crystal	symmetry	functional	remark	result
orthorhombic Zr₂PtPdAlGa	Amm2	r2SCAN+SOC	doubtful: it includes the strain energy of another functional's geometry	ΔH_mix relative to Zr₂PtPdGa₂ (P6̄m2) and Zr₂PtPdAl₂ (P6̄m2) 10.65 meV atom⁻¹
orthorhombic NiSn₄Sb₅	Fmmm	DFT (PBEsol)	-	volume 26 Å³ per atom